Calculated properties

C14H12N6O6Zn (P21/c) by r2SCAN+rVV10 => ΔE(VB1–VB2) 0.00 eV
monoclinic KPaGeO5 (C2/c) by DFT (r2SCAN) => ΔE(VB1–VB2) 0.24 eV
orthorhombic calcium indium gallium oxide (Ca2InGaO5) (Cmc2_1) by DFT (r2SCAN) => ΔE(VB1–VB2) 0.07 eV
Bi2MoO6 (Pbca) by DFT (r2SCAN) => ΔE(VB1–VB2) 0.00 eV
hexagonal Ca2NAt (P6_3/mmc) by DFT (r2SCAN) => ΔE(VB1–VB2) 0.00 eV
CaZnOS (Pnma) by DFT (r2SCAN) => ΔE(VB1–VB2) 0.13 eV
triclinic Nd(NO3)3·6H2O (P-1) by r2SCAN+rVV10 => ΔE(VB1–VB2) 0.00 eV
monoclinic Na2Ga2Te3Se (C2) by r2SCAN+rVV10 => ΔE(VB1–VB2) 0.48 eV
takedaite (tricalcium diborate) by DFT (r2SCAN) => ΔE(VB1–VB2) 0.00 eV
Cs4Zn2PbSn (Amm2) by DFT (r2SCAN) => ΔE(VB1–VB2) 0.43 eV
hexagonal rubidium yttrium selenide (RbYSe2) (P6_3/mmc) by r2SCAN+rVV10 => ΔE(VB1–VB2) 0.00 eV
monoclinic cesium cadmium indium arsenide (CsCdInAs2) (C2/m) by r2SCAN+rVV10 => ΔE(VB1–VB2) 0.05 eV
rhombohedral sodium thallium indium bromide (NaTlIn2Br8) (R32) by r2SCAN+rVV10 => ΔE(VB1–VB2) 0.00 eV
monoclinic intermetallic Ca2Mg2Bi3 (C2/m) by r2SCAN+rVV10 => ΔE(VB1–VB2) 0.03 eV
monoclinic C6H4CsNO3 (P2_1/c) by r2SCAN+rVV10 => ΔE(VB1–VB2) 0.00 eV
monoclinic cesium bismuth oxide (Cs4Bi2O5) (Cm) by r2SCAN+rVV10 => ΔE(VB1–VB2) 0.13 eV